Simulation summary

We ran transition-state theory on HSE06-D3(BJ)//r²SCAN+rVV10 with a ωB97M-V cluster correction on the reaction OH* + tBuOH → OtBu* + H2O (surface group's replacement) on α-cristobalite SiO2(101) with 4.9 single silanols per nm² (1.63 nm² cell) (remark: not checked against measurements) and found that its log10 of the first-order rate constant in s⁻¹ for barrier crossing from the adsorbed state at 100 °C is -7.6, its log10 of the first-order rate constant in s⁻¹ for barrier crossing from the adsorbed state at 200 °C is -3.3, its log10 of the first-order rate constant in s⁻¹ for barrier crossing from the adsorbed state at 300 °C is -0.5 and its log10 of the first-order rate constant in s⁻¹ for barrier crossing from the adsorbed state at 400 °C is 1.4.
When the reaction PH2* + H* → PH* + H2(g) (elimination from an adsorbed fragment; the group's H leaves with the other site's H) at two bonded surface atoms (Ge-PH2 and Ge-H) on otherwise H-terminated Ge(110) (periodic surface cell, 1.36 nm²) is calculated with transition-state theory on HSE06-D3(BJ)//r²SCAN+rVV10 (remark: not checked against measurements), the log10[k(300 °C)/s⁻¹] is -4.3, the log10[k(400 °C)/s⁻¹] is -1.6 and the log10[k(500 °C)/s⁻¹] is 0.5.
When the etch step (*N)2(*NH)SiF + HF(g) + NH3(g) → (*N)2SiF2···*NH2 + NH3(g) (HF adding across the Si-N back bond (to *NH), with NH3 as the proton's relay) on β-Si$_{3}$N$_{4}$(0001) with 6.0 × 10^14 cm⁻² NH$_{2}$ and 6.0 × 10^14 cm⁻² NH (1.50 nm^2 surface supercell) is calculated with transition-state theory on HSE06-D3(BJ)//r²SCAN+rVV10 (remark: r2SCAN+rVV10 missed its lab check on barriers), the log10 of the first-order rate constant in s⁻¹ for reaction of the adsorbed reactant at 25 °C is -16.1, the log10 of the first-order rate constant in s⁻¹ for reaction of the adsorbed reactant at 250 °C is -4.2 and the log10 of the first-order rate constant in s⁻¹ for reaction of the adsorbed reactant at 600 °C is 2.1.